DFT results

According to LAK, NbSiC2 (P3m1) has an average DOS within approximately ±0.2 eV of the Fermi level of 0.192 states/eV per atom.
According to DFT (PBEsol), body-centered cubic Ta has an average DOS within approximately ±0.2 eV of the Fermi level of 1.310 states/eV per atom and a Fermi velocity averaged over the Fermi surface of 6.094 10⁵ m/s.
According to DFT (PBE), PdNiSi (F-43m) has an average DOS within approximately ±0.2 eV of the Fermi level of 0.611 states/eV per atom and a Fermi velocity averaged over the Fermi surface of 6.639 10⁵ m/s.
At the RPBE level, rock-salt ZrN (Fm-3m) (+1.5% biaxial strain parallel to (001)) shows an average DOS within approximately ±0.2 eV of the Fermi level of 0.356 states/eV per atom, a Fermi velocity averaged over the Fermi surface of 9.561 10⁵ m/s, an elastic strain energy of 9.256 meV atom⁻¹ and an average in-plane normal stress (+ tensile, − compressive) of 7.659 GPa.
At the DFT (PBEsol) level, GeSiCSn (Cm) (+1.5% biaxial strain parallel to (001)) shows an average DOS within approximately ±0.2 eV of the Fermi level of 0.298 states/eV per atom.
According to DFT (r2SCAN), Ag$_2$Cu$_3$InSn$_2$ (Pm) (-2% biaxial strain parallel to (100)) has an average DOS within approximately ±0.2 eV of the Fermi level of 0.338 states/eV per atom, an elastic strain energy of 4.678 meV atom⁻¹ and an average in-plane normal stress (+ tensile, − compressive) of -1.601 GPa.
At the DFT (PBE) level, CoPdGeSi (Pm) shows an average DOS within approximately ±0.2 eV of the Fermi level of 0.332 states/eV per atom.
According to DFT (PBEsol), C$_2$Si$_3$ (R-3m) has an average DOS within approximately ±0.2 eV of the Fermi level of 0.231 states/eV per atom.
According to DFT (PBEsol), HfZrC2 (R-3m) (-1.5% biaxial strain in the (0001) plane) has an average DOS within approximately ±0.2 eV of the Fermi level of 0.147 states/eV per atom, an elastic strain energy of 9.537 meV atom⁻¹ and an average in-plane normal stress (+ tensile, − compressive) of -8.251 GPa.
At the DFT (PBE) level, Ti2PtCu (P4mm) shows an average DOS within approximately ±0.2 eV of the Fermi level of 0.675 states/eV per atom and a Fermi velocity averaged over the Fermi surface of 3.353 10⁵ m/s.
According to DFT (r2SCAN), ZrWSi$_2$ (Pmmm) (P = 3 GPa) has an average DOS within approximately ±0.2 eV of the Fermi level of 0.510 states/eV per atom and a Fermi velocity averaged over the Fermi surface of 5.856 10⁵ m/s.
According to DFT (r2SCAN), Nb$_3$VC$_2$N$_2$ (R3m) (in the Hf$_3$VC$_2$N$_2$ lattice) has an average DOS within approximately ±0.2 eV of the Fermi level of 0.487 states/eV per atom.
At the DFT (PBE) level, Ta4C5 (I4/m) (-2% biaxial strain in the (001) plane) shows an average DOS within approximately ±0.2 eV of the Fermi level of 0.386 states/eV per atom, an elastic strain energy of 17.98 meV atom⁻¹ and an average in-plane normal stress (+ tensile, − compressive) of -12.45 GPa.
At the WC level, C54 TiSi2 (Fddd) (+2% biaxial strain in the (001) plane, other dimensions held) shows an average DOS within approximately ±0.2 eV of the Fermi level of 0.376 states/eV per atom.
At the DFT (r2SCAN) level, TaWMoN$_3$ (P3m1) (+1% biaxial strain parallel to (0001)) shows an average DOS within approximately ±0.2 eV of the Fermi level of 0.472 states/eV per atom.
According to vdW-DF-cx, MoCo$_2$B$_4$ (Immm) (+3% biaxial strain parallel to (010)) has an average DOS within approximately ±0.2 eV of the Fermi level of 0.289 states/eV per atom, an elastic strain energy of 26.82 meV atom⁻¹ and an average in-plane normal stress (+ tensile, − compressive) of 16.73 GPa.